Computed values

When MgAuIn (space group P6̄2m) is calculated with DFT-r2SCAN, the mass per unit volume is 9.24 g/cm³, the formation energy ΔE_cp relative to the most competing phases is 49 meV atom⁻¹, the cohesive energy is 2.92 eV per atom and the Fermi-level density of states is 0.29 per eV per atom.
When Sr₂AlGe₃ (space group Pnma) is calculated with DFT-r2SCAN, the mass per unit volume is 4.53 g/cm³, the formation energy ΔE_cp relative to the most competing phases is 6 meV atom⁻¹, the cohesive energy is 3.72 eV per atom and the Fermi-level density of states is 0.21 per eV per atom.
When CsTlMnCl₄ (space group P2₁/m) is calculated with r2SCAN+U+rVV10, the mass per unit volume is 4.14 g/cm³ and the formation energy ΔE_cp relative to the most competing phases is 54 meV atom⁻¹.
When BaTe3O8 (space group P42/m) is calculated with r2SCAN+rVV10, the mass per unit volume is 6.51 g/cm³, the formation energy ΔE_cp relative to the most competing phases is 5 meV atom⁻¹ and the cohesive energy is 4.29 eV per atom.
When La₂SnTe (space group I4₁/amd) is calculated with DFT-r2SCAN, the mass per unit volume is 6.16 g/cm³, the formation energy ΔE_cp relative to the most competing phases is -3 meV atom⁻¹, the cohesive energy is 4.78 eV per atom and the Fermi-level density of states is 0.16 per eV per atom.
We ran DFT-r2SCAN on Rb3Ta(O2)4 (space group I-42m) and found that its mass per unit volume is 4.67 g/cm³, its formation energy ΔE_cp relative to the most competing phases is 97 meV atom⁻¹ and its cohesive energy is 4.31 eV per atom.
When Sc₆GeS₃ (space group C2/m) is calculated with DFT-r2SCAN, the mass per unit volume is 3.52 g/cm³, the formation energy ΔE_cp relative to the most competing phases is 97 meV atom⁻¹, the cohesive energy is 5.11 eV per atom and the Fermi-level density of states is 0.63 per eV per atom.
We ran DFT-r2SCAN on SrVS₃ (space group Cmc2₁) and found that its mass per unit volume is 3.36 g/cm³, its formation energy ΔE_cp relative to the most competing phases is 75 meV atom⁻¹ and its cohesive energy is 4.61 eV per atom.